{"compound": "hexagonal MoMnIr6", "space_group": "P-6m2, no. 187", "method": "vdW-DF-cx", "remark": "not the ground state", "magnetic moment [μB/atom]": 0.29}
{"compound": "orthorhombic MnFe8Ni3", "space_group": "Pmmm, no. 47", "system": "pressure: 10 GPa", "method": "r2SCAN", "magnetic moment [μB/atom]": 2.32}